{"formula": "TaN (tantalum mononitride)", "sg": "No. 189", "case": "bound S–vacancy pair, with the vacancy on the Ta site,, most stable of the nonequivalent Ta vacancy sites, S with 1 Ta and 3 N neighbors", "xc": "r2SCAN+rVV10 on rescaled r2SCAN geometries", "remark": "not checked against measurements; the small cell strains the interstitial, raising its energy; includes the vacancy's move to another kind of site", "binding energy of interstitial S to the vacancy (positive if they attract, without zero-point energy) [eV]": 2.31, "binding energy of interstitial S to the vacancy (positive if they attract, with zero-point energy from r2SCAN) [eV]": 2.35}